Q: What does r2SCAN+rVV10 give for (H₃O)HSO₄ in P2₁/c, no. 14?
A: The electron effective mass in a direction tilted 10 degrees from the perpendicular to the ab plane is 0.53 m_0 and the electron effective mass perpendicular to that direction is 0.55 m_0.

Task: estimate the DFT-r2SCAN result for BaY₅Zn₆ in Cmmm, no. 65.
Answer: volume 24 A^3/atom

Task: estimate the DFT-r2SCAN result for VMn₂Ir in Fm-3m, no. 225.
Answer: reflectivity for light of wavelength 450 nm 58 %, reflectivity for light of wavelength 550 nm 55 %, reflectivity for light of wavelength 633 nm 54 % and reflectivity for light of wavelength 650 nm 53 %

Task: estimate the DFT-r2SCAN result for Sr₂AgAu₄Ga₃ in P-4m2, no. 115.
Answer: Au–Ga nearest-neighbor distance 2.54 Å, Ag–Au nearest-neighbor distance 2.72 Å and Sr–Au nearest-neighbor distance 3.39 Å